Simulation summary

| formula | space group | case | functional | remark | result |
|---|---|---|---|---|---|
| acid dissociation C<sub>4</sub>H<sub>3</sub>O<sub>4</sub>⁻ ⇌ C<sub>4</sub>H<sub>2</sub>O<sub>4</sub>²⁻ + H⁺ in aqueous solution | - | ligand, in any protonation state: maleate | ωB97M-V/SMD//B3LYP-D4 with 12 explicit outer waters | the method's mean absolute error on like measurements is 1.1 log units | acid dissociation exponent at 25 °C 4.6; standard free energy of reaction (ΔG°_r, 25 °C) 26.5 kJ mol⁻¹ |
| non-crystalline HfO<sub>2</sub> with 6.7 surface OH groups per square nanometer | - | reaction O-H* + Ru(EtCp)2 → O-Ru(EtCp)* + EtCpH (Ru(EtCp)2 = bis(ethylcyclopentadienyl)ruthenium), 1.19 nm² surface unit cell, gas-phase pressure of 10 Pa | transition-state theory on HSE06-D3(BJ)//r2SCAN+rVV10 | r2SCAN+rVV10 missed its lab check on sticking probabilities; one patch of a glass that a learned potential made | log k<sub>b</sub> (base 10, backward reaction, s⁻¹) at 250 °C 6.7; log10 of the reaction probability per impingement at T = 250 °C -13.3 |
| wurtzite-type Al<sub>0.67</sub>Sc<sub>0.33</sub>N substituted with beryllium on 6.25% of the cation sites and compensating nitrogen vacancies on 2.08% of the nitrogen sites | - | no applied stress, one SQS realization with cell contents Al<sub>29</sub>Sc<sub>16</sub>Be<sub>3</sub>N<sub>47</sub> | r2SCAN | - | longitudinal wave velocity along the c axis at constant electric displacement 8.79 km/s |
| HfZrO4 | P-1 | As on O's site, an ordered alloy, on the 2i site with 1 Hf + 2 Zr + 1 O neighbours at a mean 2.20 Å | DD-RSH-CAM | - | nearest-neighbor As-Hf distance (charge state -1) 2.47 Å; off-centre displacement of the As atom at charge -1 1.00 Å |
| gaseous ZrCl3(O2CH) | - | - | PBE0-D3(BJ) | - | min. d(Zr-Cl) (central atom–ligand) 2.321 Å; maximum Zr-Cl distance between the central atom and its ligands 2.333 Å; min. d(Zr-O) (central atom–ligand) 2.172 Å; maximum Zr-O distance between the central atom and its ligands 2.229 Å; partial charge on the central Zr from IAO population analysis 1.41 e; QTAIM charge on the central Zr 2.48 e |
| the reaction AlH(CH3)2* → Al(CH3)2* + H* on Al/Ir-terminated IrAl(110) | - | - | rev-vdW-DF2 | it probably has a faster way to split | transition-state Al–H bond length for the bond being broken 3.62 Å; abs(ν<sub>imag</sub>) at the TS, rigid slab 520 1/cm; net Bader charge of the adsorbate at the transition state 0.45 e; ZPE correction to the forward barrier -0.07 eV |
| TiCl<sub>4</sub> adsorbate on the N/Ti-terminated TiN(100) facet | - | - | optB88-vdW//rev-vdW-DF2 | the same calculation in rev-vdW-DF2 missed its lab check | chemisorption or physisorption energy (negative if bound) -4.00 eV; energy of formation from Ti(s), HCl(g) and H<sub>2</sub>(g) -9.06 eV |
| H-transfer step from adsorbed CH<sub>3</sub>CH to the Rh(211) surface, CH<sub>3</sub>CH* → CH<sub>2</sub>CH* + H* | - | - | optB88-vdW//rev-vdW-DF2 | the same calculation in rev-vdW-DF2 missed its lab check | activation energy from the adsorbed reactant 0.43 eV |
| bare (0001)-oriented ruthenium surface | - | Cl atom (in Cl3W; bonded to W) of reacted WCl5 (split into Cl3W (on Ru) and 2 × Cl (on Ru)), adsorbed at an areal density of 0.99/nm² | r2SCAN on r2SCAN+rVV10 geometries | other products may be lower | Bader effective charge of chlorine in the ground state -0.53 e; atoms-in-molecules (AIM) charge on Cl with the core vacancy present and its charge counted 0.02 e; adsorbate's uptake of Bader electrons in response to core ionisation (overstates the charge transfer) 0.89 |
| gas-phase dissociative electron attachment e⁻ + Si(allyl)H3 → SiH3 + allyl⁻ | - | - | B2GP-PLYP-D3(BJ)//ωB97X-D3(BJ) | not checked against measurements | thermodynamic energy threshold E<sub>thr</sub> at 0 K 2.56 eV |
| solid Al2(C5H10N)2H4 (C5H10N has SMILES C1CC[N-]CC1) | - | molecular crystal, sp. gr. P21/c, Z(primitive) = 2 | r2SCAN-D4//rev-vdW-DF2 | the same calculation in rev-vdW-DF2 missed its lab check on differences between like compounds; melting and decomposition are ignored; this method overstates metal-organics' vapor pressures, on average over tenfold; a very soft mode may overstate the entropy and pressure | log10 vapour pressure (Pa) at 25 °C 0.2; log10 vapour pressure (Pa) at 75 °C 2.5; log10 vapour pressure (Pa) at 125 °C 4.1; log10 vapour pressure (Pa) at 175 °C 5.5; equilibrium sublimation temperature at p = 1 Torr 340 K |
| La<sub>2</sub>O<sub>3</sub> on HfO<sub>2</sub> (both amorphous) | - | O atom (bonded to 2 Hf at 2.05 to 2.09 Å and 2 La at 2.47 to 3.07 Å; 0.4 Å into the amorphous HfO2 from the interface) in a stack | r2SCAN ΔSCF on HSE06 geometries | atoms' shifts narrowly missed their lab check; one small model of the interface; includes this model's interface dipole | O 1s CLS vs. mean BE inside a-La<sub>2</sub>O<sub>3</sub> 1.03 eV |
| Zn and Hf co-doped wurtzite AlN (16.7% and 16.7% of cation sites, respectively) | - | (0001)-oriented film at -3% biaxial strain, single Al<sub>32</sub>Zn<sub>8</sub>Hf<sub>8</sub>N<sub>48</sub> special quasirandom structure, monodomain | r2SCAN+rVV10 | this method missed its lab check | substrate-clamped piezoelectric constant d<sub>33</sub>,f in the out-of-plane direction 4.14 pm/V |
| the reaction Co(acac)2(g) + 2 SiH2Cl2(g) → CoSi2(s) + 3 C2H2(g) + 4 CO(g) + 4 H2(g) + 4 HCl(g) | - | acac: acetylacetonate | ωB97M-V with measured sublimation enthalpies and rev-vdW-DF2's formation energy of the solid | this method missed its lab check | ΔH<sub>rxn</sub>(298 K) 12.33 eV |
| CHF<sub>3</sub> on an otherwise clean Mo(110) surface | - | coverage 0.89 × 10¹⁴ cm⁻², molecular state | r2SCAN+rVV10 | - | deformation energy of the surface 0.01 eV; adsorbate contribution to the deformation energy 0.01 eV; interaction energy between the deformed adsorbate and the deformed surface -0.29 eV; adsorption energy contribution from nonlocal vdW correlation -0.19 eV; ΔZPVE upon adsorption 0.01 eV; highest adsorbate harmonic frequency 3089 1/cm |
| 4H-SiC | P63mc | Mg on Si's site next to a vacancy of Si, 4H polytype, charge +1, spin 3/2, on the quasi-cubic site of Si and the quasi-cubic site of Si, about C1 symmetry, nucleus: Mg with 4 C at 2.10 to 2.49 Å, part of the defect, 3.6 Å from the atom with the most spin | PBEsol on HSE06 geometries | a state with opposed spins is lower; the ground state is unsure | ²⁵Mg quadrupolar coupling constant C<sub>Q</sub> -13.2 MHz; net unpaired spin inside the atomic Voronoi polyhedron 0.046 electrons |
| isolated neutral Pd–Ag diatomic system | - | μ < 0 if Ag is δ−, lowest-energy electronic solution found | scalar-relativistic r2SCAN | - | dipole moment at a separation of 0.35 Å -0.20 D; dipole moment at a separation of 0.4 Å -0.56 D; dipole moment at a separation of 0.45 Å -0.48 D; dipole moment at a separation of 0.5 Å -0.65 D; dipole moment at a separation of 0.6 Å -0.67 D; dipole moment at a separation of 0.7 Å -0.50 D |
| Cl substituting for one Si atom in the outermost atomic layer of Si-terminated PtSi(011) | - | indexed with b < a < c, Cl off-site after relaxation | rev-vdW-DF2 | this method missed its lab check on pure metals; metastable, as the impurity lies lower away from the site | Cl-for-Si substitutional energy with μ(Cl) = E(HCl, gas) − ½E(H<sub>2</sub>, gas) and μ(Si) = E(solid Si) per atom -0.05 eV; energy of the impurity at this site relative to the same kind of site 5.1 Å deep (negative means more stable here) -3.07 eV |
| diffusion of the Sc vacancy along the Σ5 (310)[001] symmetric tilt grain boundary in L12 Al3Sc | - | - | PBEsol | not checked against measurements | segregation energy referenced to the identical defect in bulk Al<sub>3</sub>Sc (negative values favor segregation) -0.52 eV |
| [SrCl(OH)(H<sub>2</sub>O)<sub>5</sub>](aq) | - | distorted pentagonal bipyramidal, singlet | ωB97M-V/SMD//B3LYP-D4 with no outer waters | - | bond order between strontium and chlorine from Wiberg analysis 0.13; minimum Sr–water Wiberg bond order 0.04; Sr–H₂O Wiberg bond order (highest value) 0.05; strontium–hydroxo Wiberg bond order (WBO) 0.04 |
| AlOF in the amorphous phase | - | reaction Al* + F* + Zn(C2H5)2(g) → Al(C2H5)* + ZnF(C2H5)(g) at a top Al atom (originally bonded to 4 F and 2 O), reconstructed surface, 1.39 nm² cell | ωB97M-V//r2SCAN+rVV10 | not checked against measurements; one site of one small amorphous model | energy of reaction for ligand uptake 0.83 eV |
| AlMe2Cl adsorbed on GaAs(100)-(2×2), ending in As dimers with one H each | - | coverage 0.78 × 10¹⁴ cm⁻², molecular state | ωB97M-V//r2SCAN+rVV10 | not checked against measurements | E<sub>ads</sub> (vs. ½ [AlMe2Cl]2) -0.51 eV |
| amorphous Al2O3 on amorphous SiO2 | - | O vacancy (charge +2; 0.6 Å into the amorphous Al2O3 from the interface; nearest its centre are O at 2.5 Å, Al at 2.6 Å and O at 2.7 Å) in a stack | PBEsol on HSE06 geometries | atoms' shifts narrowly missed their lab check; one small model of the interface | defect-induced initial-state ΔE<sub>B</sub>(Si 2p) for one atom at a distance of 2.8 Å from the defect center 2.12 eV; initial-state ΔBE(O 1s) due to the defect (single atom, lower ΔBE of 2 site types 2.9 Å from defect center) 1.13 eV; initial-state O 1s core-level shift (CLS) in binding energy due to the defect for a single atom at 2.9 Å from its centre (higher in value of 2 inequivalent sites there) 1.55 eV; defect-induced initial-state ΔE<sub>B</sub>(Si 2p) for one atom at a distance of 3.0 Å from the defect center 1.08 eV; defect-induced initial-state ΔE<sub>B</sub>(O 1s) for one atom at a distance of 3.2 Å from the defect center 1.29 eV; defect-induced initial-state ΔE<sub>B</sub>(Al 2p) for one atom at a distance of 3.5 Å from the defect center 1.19 eV |
| gas-phase reaction Ru(C2H5)Cp(CO)2 + SiH(NH2)3 → RuHCp(CO)2 + Si(NH2)3(CH2CH3) | - | second reactant: a molecular model of a hydride on nitride; surface modeled: silicon nitride | PW6B95-D3(BJ)//ωB97X-D3(BJ) | not checked against measurements | enthalpy of reaction at 298 K -65.4 kJ mol⁻¹ |
| reaction Ni(PF3)4* → Ni(PF3)3* + PF3* on Al/Ni-terminated NiAl(110) precovered with 4.9 Al(CH3) per nm² | - | supercell area of 1.64 nm² | harmonic transition-state theory on RPBE//rev-vdW-DF2 | only an estimate, as no saddle converged | log10 of the reverse rate coefficient in s⁻¹ per surface site at 300 °C, for unit coverages of the reacting species 5.9 |
| substitutional copper on an tantalum site in a-TaN | - | avg. over sites | r2SCAN | a learned potential made the glass | Bader effective charge of Cu, positive for electron loss 0.45 e; volume of the Bader basin of Cu 11.5 Å3; μ(Cu) 0.0 μB; nearest-neighbor distance of Cu 1.96 Å |
| MoP | P-6m2 | freestanding (10-10) thin film (t = 0.56 nm), 4 atomic layers thick, inequivalent surfaces, P termination on top, current in the [0001] direction at 300 K | PBEsol on rescaled r2SCAN geometries | not checked against measurements | conductance per unit width in the ballistic limit 4.88 G₀/nm; ballistic conductance per unit cross-sectional area 0.679 ×10¹⁵ S/m²; (G<sub>bal</sub>/A)/(G<sub>bal</sub>/A)_bulk 0.895; ratio of electrical conductivity to that of the bulk for a common constant relaxation time 0.564 |
| beta-Ga<sub>2</sub>O<sub>3</sub> | - | H<sub>i</sub>-Va<sub>Ga</sub> pair, charge -2, at a 4-fold site of Ga, 4-fold site of Ga and a 4-fold site of Ga, C1 symmetry | RPBE at r2SCAN's lattice | - | hydrogen–oxygen bond distance in the defect center 0.978 Å; H···O distance from the defect H atom to the nearest acceptor it points toward 2.023 Å |
| the Σ15 (5-12)[11-2] symmetric tilt grain boundary in fcc Au | - | - | r2SCAN | not checked against measurements | work of separation 1.74 J/m^2 |
| GaN | P6<sub>3</sub>mc | wurtzite-type, sheared along [11-2-3] on (11-22) with the remaining stresses relaxed to zero | r2SCAN | - | length of the most stretched Ga–N bond at 0% shear strain 1.949 Å; length of the most stretched Ga–N bond at 1.4% shear strain 1.952 Å; length of the most stretched Ga–N bond at 3.5% shear strain 1.958 Å; length of the most stretched Ga–N bond at 7% shear strain 1.967 Å; length of the most stretched Ga–N bond at 10.5% shear strain 1.977 Å; length of the most stretched Ga–N bond at 14% shear strain 1.988 Å |
| monoclinic HfO2(001) between Ti3AlC(001) electrodes | - | O atom (bonded to 3 Hf at 2.04 to 2.24 Å; 4.7 Å into the monoclinic HfO2(001) from the electrode's outer plane) in a stack | r2SCAN ΔSCF | atoms' shifts narrowly missed their lab check; one small model of the interface; the stack's own moments are left out; the shift's zero is unsure by a few tenths of an eV | O 1s core-electron binding energy shift (ΔCEBE), zeroed at the mean 3 to 5.5 Å from the metal in the monoclinic HfO<sub>2</sub>(001) layer -0.16 eV |
| diamond cubic Si | - | Sn<sub>Si</sub>-N<sub>Si</sub> pair, global-minimum configuration found for each charge state | r2SCAN | - | relaxation volume in charge state -1 with the Fermi level at the valence band maximum -12.9 Å3; relaxation volume at charge -1, Fermi level at the bottom of the conduction band -10.1 Å3; slope of defect formation energy vs. (001) biaxial tensile strain, charge state -1, Fermi level at VBM 99 meV/%; strain sensitivity of the defect formation energy under [110] uniaxial tensile stress, signed minimum over orientations (q = -1, Fermi level at VBM) -17 meV/%; max ∂E<sub>form</sub>/∂ε for [110] uniaxial stress, tension positive, maximum taken over orientations, charge state q = -1, ε<sub>F</sub> = VBM 110 meV/% |